Simulation summary

[PBE0-D3(BJ)] gas-phase reaction CrO2I2 → CrO2I + I: bond dissociation enthalpy at 298 K = 169.2 kJ/mol, reaction entropy at 298 K and 1 bar = 147 J/(mol K)
[CCSD(T)//PBE0-D3(BJ)] gas-phase reaction WOCl4(NHMe2) → WOCl4 + HNMe2: bond dissociation enthalpy at 298 K = 109.6 kJ/mol
[r2SCAN-D4//PBE0-D3(BJ)] the gas-phase reaction InH(NMe2)2 → InH(NMe2) + NMe2 (remark: not checked against measurements): bond dissociation enthalpy at 298 K = 214.2 kJ/mol
[PBE0-D3(BJ)] gas-phase reaction P(iPr)Cl2 → PCl2 + iPr: bond dissociation enthalpy at 298 K = 263.8 kJ/mol, reaction entropy at 298 K and 1 bar = 193 J/(mol K)
[r2SCAN-D4//PBE0-D3(BJ)] gas-phase reaction Be(OtBu)2 → Be(OtBu) + OtBu (remark: not checked against measurements): bond dissociation enthalpy at 298 K = 486.7 kJ/mol
[ωB97M(2)//PBE0-D3(BJ)] the gas-phase reaction Ag(hfac)(CO) → Ag(hfac) + CO, hfac: hexafluoroacetylacetonato (remark: not checked against measurements): bond dissociation enthalpy at 298 K = 99.0 kJ/mol
[r2SCAN-D4//PBE0-D3(BJ)] the gas-phase reaction Ti(NMe2)4(NMe3) → Ti(NMe2)4 + NMe3 (remark: not checked against measurements; a ligand is only loosely held): bond dissociation enthalpy at 298 K = 16.0 kJ/mol
[ωB97M-V//PBE0-D3(BJ)] gas-phase reaction Co(acac)(C4H6) → Co(C4H6) + acac, C4H6: butadiene, acac: acetylacetonato (remark: not checked against measurements; spin-contaminated; a ground state's spin is unsure): bond dissociation enthalpy at 298 K = 431.4 kJ/mol, Gibbs energy of reaction at 298 K and 1 bar = 370 kJ/mol, Gibbs energy of reaction at 500 K and 1 bar = 327 kJ/mol, Gibbs energy of reaction at 700 K and 1 bar = 285 kJ/mol